DFT results

Q: What does r2SCAN+rVV10 give for As2CaCe (R-3m)?
A: The distance between the nearest cerium and arsenic atoms is 2.91 angstrom and the distance between the nearest calcium and arsenic atoms is 3.03 angstrom.

Task: estimate the r2SCAN+rVV10 result for C16H14CoN4O2S2 (P-1).
Answer: distance between the nearest carbon and hydrogen atoms 1.08 angstrom, distance between the nearest carbon and nitrogen atoms 1.17 angstrom, distance between the nearest carbon and oxygen atoms 1.22 angstrom, smallest carbon–carbon separation d_min 1.38 angstrom, distance between the nearest carbon and sulfur atoms 1.63 angstrom and distance between the nearest cobalt and nitrogen atoms 2.02 angstrom

Task: estimate the r2SCAN+rVV10 result for BaPu4S8 (C2/m).
Answer: distance between the nearest plutonium and sulfur atoms 2.69 angstrom and distance between the nearest barium and sulfur atoms 3.18 angstrom

Q: What does r²SCAN give for Ag2GaMg4 (R-3m)?
A: The distance between the nearest magnesium and silver atoms is 2.78 angstrom and the distance between the nearest magnesium and gallium atoms is 2.87 angstrom.

Q: What does r²SCAN give for Mg5Ni2Y (Immm)?
A: The distance between the nearest magnesium and nickel atoms is 2.61 angstrom and the distance between the nearest yttrium and nickel atoms is 2.97 angstrom.

Q: What does r²SCAN give for Hf2LiN4Y (Cmcm)?
A: The distance between the nearest lithium and nitrogen atoms is 1.87 angstrom, the distance between the nearest hafnium and nitrogen atoms is 2.16 angstrom and the distance between the nearest yttrium and nitrogen atoms is 2.34 angstrom.

Q: What does r2SCAN+U give for CrO6VZr (P42nm)?
A: The distance between the nearest vanadium and oxygen atoms is 1.82 angstrom, the distance between the nearest chromium and oxygen atoms is 1.95 angstrom and the distance between the nearest zirconium and oxygen atoms is 2.04 angstrom.

Task: estimate the r²SCAN result for LaRh2Sb2Ta (Pmn21).
Answer: distance between the nearest tantalum and rhodium atoms 2.44 angstrom, distance between the nearest rhodium and antimony atoms 2.63 angstrom and distance between the nearest lanthanum and rhodium atoms 2.93 angstrom

Q: What does r²SCAN give for Bi3Pd12Ti (P4/mmm)?
A: The smallest palladium–palladium separation d_min is 2.72 angstrom, the distance between the nearest titanium and palladium atoms is 2.72 angstrom and the distance between the nearest palladium and bismuth atoms is 2.86 angstrom.

Q: What does r²SCAN give for Y8RuPd2 (C2/m)?
A: The distance between the nearest yttrium and palladium atoms is 2.77 angstrom and the distance between the nearest yttrium and ruthenium atoms is 2.90 angstrom.

Q: What does r²SCAN give for Sr4MgNb3O12 (Im-3m)?
A: The distance between the nearest niobium and oxygen atoms is 1.95 angstrom, the distance between the nearest magnesium and oxygen atoms is 2.07 angstrom and the distance between the nearest strontium and oxygen atoms is 2.84 angstrom.

Task: estimate the r2SCAN+rVV10 result for Rb3AgPu2Se6 (C2/m).
Answer: distance between the nearest plutonium and selenium atoms 2.84 angstrom, distance between the nearest silver and selenium atoms 2.91 angstrom and distance between the nearest rubidium and selenium atoms 3.37 angstrom

Task: estimate the r2SCAN+rVV10 result for Ba2SnTe5Zn (Cmc21).
Answer: distance between the nearest zinc and tellurium atoms 2.54 angstrom, distance between the nearest tin and tellurium atoms 2.89 angstrom and distance between the nearest barium and tellurium atoms 3.43 angstrom

Q: What does r2SCAN+U give for CrO6TaY (P-31c)?
A: The distance between the nearest chromium and oxygen atoms is 1.92 angstrom, the distance between the nearest tantalum and oxygen atoms is 1.98 angstrom and the distance between the nearest yttrium and oxygen atoms is 2.29 angstrom.

Q: What does r2SCAN+rVV10 give for CsLi2ScI6 (R-3)?
A: The distance between the nearest scandium and iodine atoms is 2.89 angstrom, the distance between the nearest lithium and iodine atoms is 2.95 angstrom and the distance between the nearest cesium and iodine atoms is 3.81 angstrom.

Task: estimate the r²SCAN result for CoIrScSi2 (I-4m2).
Answer: distance between the nearest cobalt and silicon atoms 2.31 angstrom, distance between the nearest iridium and silicon atoms 2.31 angstrom and distance between the nearest scandium and silicon atoms 2.98 angstrom

Task: estimate the r2SCAN+rVV10 result for C16H15NOS (Cc).
Answer: distance between the nearest carbon and hydrogen atoms 1.08 angstrom, distance between the nearest carbon and oxygen atoms 1.23 angstrom, distance between the nearest carbon and nitrogen atoms 1.34 angstrom, smallest carbon–carbon separation d_min 1.37 angstrom and distance between the nearest carbon and sulfur atoms 1.71 angstrom

Task: estimate the r²SCAN result for Au4SnSb (P1).
Answer: distance between the nearest gold and tin atoms 2.75 angstrom, distance between the nearest gold and antimony atoms 2.77 angstrom and smallest gold–gold separation d_min 2.80 angstrom

Q: What does r²SCAN give for InNY2 (R-3m)?
A: The distance between the nearest yttrium and nitrogen atoms is 2.44 angstrom and the distance between the nearest yttrium and indium atoms is 3.29 angstrom.

Q: What does r2SCAN+rVV10 give for Er3HoS8Tl4 (R-3m)?
A: The distance between the nearest erbium and sulfur atoms is 2.72 angstrom, the distance between the nearest holmium and sulfur atoms is 2.72 angstrom and the distance between the nearest thallium and sulfur atoms is 3.20 angstrom.

Task: estimate the r2SCAN+rVV10 result for CsCl-type TlBr (Pm-3m).
Answer: distance between the nearest thallium and bromine atoms 3.42 angstrom

Task: estimate the r²SCAN result for InMgSn (P2/m).
Answer: smallest indium–indium separation d_min 2.89 angstrom and distance between the nearest magnesium and tin atoms 3.10 angstrom

Task: estimate the r2SCAN+U result for AgO6PuRu (C2/c).
Answer: distance between the nearest ruthenium and oxygen atoms 1.87 angstrom, distance between the nearest plutonium and oxygen atoms 1.96 angstrom and distance between the nearest silver and oxygen atoms 2.15 angstrom

Q: What does r²SCAN give for Ba2LaO6Ta (Fm-3m)?
A: The distance between the nearest tantalum and oxygen atoms is 1.99 angstrom, the distance between the nearest lanthanum and oxygen atoms is 2.36 angstrom and the distance between the nearest barium and oxygen atoms is 3.08 angstrom.

Task: estimate the r²SCAN result for CsCeF6 (P42/m).
Answer: smallest fluorine–fluorine separation d_min 1.95 angstrom, distance between the nearest cerium and fluorine atoms 2.10 angstrom and distance between the nearest cesium and fluorine atoms 3.00 angstrom

Task: estimate the r²SCAN result for CrHLaN2 (P4/mmm).
Answer: distance between the nearest chromium and hydrogen atoms 1.80 angstrom, distance between the nearest chromium and nitrogen atoms 1.95 angstrom and distance between the nearest lanthanum and nitrogen atoms 2.65 angstrom

Q: What does r²SCAN give for MoNbV (I4mm)?
A: The distance between the nearest vanadium and molybdenum atoms is 2.64 angstrom and the distance between the nearest niobium and molybdenum atoms is 2.76 angstrom.

Q: What does r²SCAN give for In2O6Pu (P42/mnm)?
A: The distance between the nearest plutonium and oxygen atoms is 2.06 angstrom and the distance between the nearest indium and oxygen atoms is 2.15 angstrom.

Task: estimate the r²SCAN result for Ni10P6Sr (Cmce).
Answer: distance between the nearest nickel and phosphorus atoms 2.16 angstrom and distance between the nearest strontium and phosphorus atoms 3.18 angstrom

Task: estimate the r²SCAN result for B18ClLi7 (Amm2).
Answer: smallest boron–boron separation d_min 1.70 angstrom, distance between the nearest lithium and boron atoms 2.25 angstrom and distance between the nearest lithium and chlorine atoms 2.34 angstrom

Q: What does r2SCAN+rVV10 give for CdI6Po (C2/m)?
A: The distance between the nearest cadmium and iodine atoms is 3.01 angstrom and the distance between the nearest polonium and iodine atoms is 3.01 angstrom.

Task: estimate the r²SCAN result for AlBaMgSr (F-43m).
Answer: distance between the nearest barium and aluminum atoms 3.60 angstrom, distance between the nearest barium and magnesium atoms 3.60 angstrom and distance between the nearest strontium and magnesium atoms 3.60 angstrom